Within HSE06 hybrid DFT, CGaV₂ (space group No. 166) is found to have a lowest optical phonon at the zone centre (negative if imaginary) of 130.0 cm⁻¹.

Within mBEEF, Br₂PSbSr₄ (space group No. 119) (at 2 GPa) is found to have a volume of 32.9 Å³ per atom.